DFT results

According to r2SCAN+rVV10, tetragonal Ta$_5$Ge$_3$(101)/face-centered cubic Ag(111) has a work of interfacial separation of 2.39 J/m^2, a shortest interatomic distance across the interface of 2.66 Å and a contact potential V$_c$ of -0.289 eV. According to r2SCAN+rVV10, orthorhombic RuP$_2$(010)/tetragonal AgAlSe$_2$(103) has a work of interfacial separation of 1.17 J/m^2, a shortest interatomic distance across the interface of 2.32 Å and an interface dipole potential of -0.137 eV. According to r2SCAN+rVV10, tetragonal Sn(101)/NaCl-type HoAs(100), lattice match 2 has a work of interfacial separation of 0.889 J/m^2, a shortest interatomic distance across the interface of 2.70 Å and a contact potential V$_c$ of 0.289 eV. According to r2SCAN+rVV10, orthorhombic CaTiO$_3$(100)/cubic InAs(110) has a work of interfacial separation of 0.420 J/m^2, a shortest interatomic distance across the interface of 2.20 Å and an interface dipole potential of -0.736 eV. At the r2SCAN+rVV10 level, I4/mmm CaO2(001) on F-43m InP(110) shows a work of interfacial separation of 1.16 J/m^2, a shortest interatomic distance across the interface of 1.56 Å and an interface dipole potential of -0.677 eV. At the r2SCAN+rVV10 level, cubic BaZrO$_3$(110)/sulvanite-type Cu$_3$TaTe$_4$(110), lattice match 2 shows a work of interfacial separation of 0.798 J/m^2, a shortest interatomic distance across the interface of 1.89 Å and an interface dipole potential of -0.354 eV. According to r2SCAN+rVV10, Pt(111) on top of fluorite-type BaF$_2$(111) (remark: this method failed a lab check: a work of adhesion's change between two substrates) has a work of separation (WoS) of 0.590 J/m^2, a work of adhesion (capped at twice the metal surface energy) of 0.594 J/m^2 and a contact angle of 136 °. At the r2SCAN+rVV10 level, monoclinic SrBi$_2$O$_4$(100)/monoclinic Cu$_2$SnS$_3$(010) shows a work of interfacial separation of 0.491 J/m^2, a shortest interatomic distance across the interface of 2.02 Å and an interface dipole potential of -1.36 eV. According to r2SCAN+rVV10, P21/c As2Se3(010) on Pna21 BiInO3(010) has a work of interfacial separation of 0.538 J/m^2, a shortest interatomic distance across the interface of 1.76 Å and an interface dipole potential of 0.372 eV. At the r2SCAN+rVV10 level, cubic HfO$_2$(110)/cubic CdSe(110) shows a work of interfacial separation of 0.759 J/m^2, a shortest interatomic distance across the interface of 2.25 Å and an interface dipole potential of -1.65 eV. According to r2SCAN+rVV10, Cmcm Fe3Al2Si4(001) on Cmcm DyCl3(001) (remark: this method failed a lab check: work of separation) has a work of interfacial separation of 0.714 J/m^2. According to r2SCAN+rVV10, cubic HoTl(110)/tetragonal Pt$_2$Si(101), lattice match 2 has a work of interfacial separation of 3.07 J/m^2, a shortest interatomic distance across the interface of 2.72 Å and a contact potential V$_c$ of -1.15 eV. At the r2SCAN+rVV10 level, cubic YSe(100)/cubic HfN(100) shows a work of interfacial separation of 0.948 J/m^2, a shortest interatomic distance across the interface of 2.63 Å and a contact potential V$_c$ of 0.581 eV. According to r2SCAN+rVV10, α-Ti$_3$AlC$_2$(0001)/cubic Si(100) (remark: this method failed a lab check: work of separation) has a work of interfacial separation of 3.72 J/m^2. At the r2SCAN+rVV10 level, hexagonal ZnO(10-10)/β-TeO$_3$(01-12) shows a work of interfacial separation of 1.82 J/m^2, a shortest interatomic distance across the interface of 1.89 Å and an interface dipole potential of -2.33 eV. According to r2SCAN+rVV10, cubic LaMg$_2$(100)/α-W(110), lattice match 4 has a work of interfacial separation of 2.77 J/m^2, a shortest interatomic distance across the interface of 2.54 Å and a contact potential V$_c$ of -2.10 eV. According to r2SCAN+rVV10, rhombohedral SrCN$_2$(01-12)/hexagonal WSe$_2$(0001) has a work of interfacial separation of 0.332 J/m^2, a shortest interatomic distance across the interface of 3.28 Å and an interface dipole potential of -0.173 eV. According to r2SCAN+rVV10, rhombohedral LiTaO$_3$(11-20)/TiO$_2$(100) (P4$_2$/mnm) has a work of interfacial separation of 2.61 J/m^2, a shortest interatomic distance across the interface of 1.84 Å and an interface dipole potential of -0.313 eV. At the r2SCAN+rVV10 level, tetragonal Co$_2$B(211)/fcc Cu(100) shows a work of interfacial separation of 3.50 J/m^2, a shortest interatomic distance across the interface of 2.02 Å and a contact potential V$_c$ of 0.401 eV. At the r2SCAN+rVV10 level, Pm-3m YbHg(110) on Pm-3m HoHg(110) shows a work of interfacial separation of 2.24 J/m^2, a shortest interatomic distance across the interface of 3.13 Å and a contact potential V$_c$ of -0.430 eV. At the r2SCAN+rVV10 level, SiC(110) (F-43m)/B1 MgO(100) shows a work of interfacial separation of 1.80 J/m^2, a shortest interatomic distance across the interface of 1.73 Å and an interface dipole potential of 2.54 eV. At the r2SCAN+rVV10 level, α-W(110)/orthorhombic Bi$_2$MoO$_6$(100) (remark: this method failed a lab check: work of separation) shows a work of interfacial separation of 2.87 J/m^2. According to r2SCAN+rVV10, cubic CrN(100)/orthorhombic Sr$_3$P$_4$(110) has a work of interfacial separation of 0.926 J/m^2, a shortest interatomic distance across the interface of 2.49 Å and an interface dipole potential of 0.696 eV. At the r2SCAN+rVV10 level, tetragonal SrGa$_4$(112)/rhombohedral NaScO$_2$(10-14) (remark: this method failed a lab check: work of separation) shows a work of interfacial separation of 0.659 J/m^2.